| Compound | Case | Method | Remark | Result |
|---|---|---|---|---|
| amorphous SiO2 with 4.1 OH/nm² | reaction O-H* + Ru(tmm)(CO)3 → O-Ru(CO)3(tmm·H)* (Ru(tmm)(CO)3 = tricarbonyl(trimethylenemethane)ruthenium) at a full inhibitor layer of acetic acid (bound by AcOH + OH* → C2H3O2* + H2O; 3.4 per nm²), less one molecule per cell,, lateral cell area 1.45 nm², under 10 Pa of gas | transition-state theory on ωB97M-V//r2SCAN+rVV10 | not checked against measurements; one patch of a glass that a learned potential made; the slab has a lower form; with estimated vibrations | Arrhenius activation energy of the reaction from the adsorbed state at 250 °C 1.33 eV; lg(k/s⁻¹) for the reaction starting from the adsorbed state, 250 °C -0.4; log10 of the reverse rate constant in s⁻¹ at 250 °C 2.3; lg(r_f / s⁻¹) per site, reverse reaction excluded, T = 250 °C -8.2 |
| amorphous Si3N4 with 4.3 NH2 and 4.3 NH per nm² | reaction [C4H7O]H* + RuO4 → [C4H7O]ORuO2(OH)* at a full inhibitor layer of butanal (bound by butanal → C4H8O*; 0.9 per nm²), 1.16 nm² cell, gas at 10 Pa | transition-state theory on optB88-vdW//r2SCAN+rVV10 | not checked against measurements; its edge-sharing tetrahedra may be unusually reactive; one patch of a glass that a learned potential made; the slab has a lower form; with estimated vibrations | Arrhenius activation energy of the reaction from the adsorbed state at 250 °C 0.45 eV; lg(k/s⁻¹) for the reaction starting from the adsorbed state, 250 °C 8.3; log10 of the reverse rate constant in s⁻¹ at 250 °C -2.2; log10 of the probability of reaction per gas-surface collision at 250 °C -0.4 |
| amorphous Al2O3 with 7.2 OH per nm² | reaction O-H* + MoCl5 → O-MoCl4* + HCl at a full inhibitor layer of (dimethylamino)trimethylsilane (bound by SiMe3(NMe2) + H* → SiC3H9* + C2H7N; 2.7 per nm²), 1.11 nm² cell, gas at 10 Pa | transition-state theory on rev-vdW-DF2//r2SCAN+rVV10 | not checked against measurements; one patch of a glass that a learned potential made; the slab has a lower form; with estimated vibrations | Arrhenius activation energy of the reaction from the adsorbed state at 400 °C 1.13 eV; lg(k/s⁻¹) for the reaction starting from the adsorbed state, 400 °C 3.3; log10 of the reverse rate constant in s⁻¹ at 400 °C 12.7; log10 of the probability of reaction per gas-surface collision at 400 °C -10.0 |
| clean Ru(0001) | reaction HfCl4 → HfCl3* + Cl* at a full inhibitor layer of benzenethiol (bound by PhSH → C6H5* + S* + ½ H2; 1.9 per nm²), lateral cell area 1.57 nm², under 10 Pa of gas | transition-state theory on rev-vdW-DF2//r2SCAN+rVV10 | not checked against measurements; a higher saddle may lie on the way; from a constrained structure, not a true saddle; the inhibitors move aside, over an unknown barrier; with estimated vibrations | Arrhenius activation energy of the reaction from the adsorbed state at 250 °C 0.55 eV; lg(k/s⁻¹) for the reaction starting from the adsorbed state, 250 °C 7.8; log10 of the reverse rate constant in s⁻¹ at 250 °C 7.2; lg(r_f / s⁻¹) per site, reverse reaction excluded, T = 250 °C -2.1 |